Calculated properties

r2SCAN run on SiSn (P-6m2), +1.6% biaxial strain in the (0001) plane, other dimensions held finished: energy relative to the unstrained cell = 6.846 meV/atom, mean in-plane stress, positive in tension = 2.443 GPa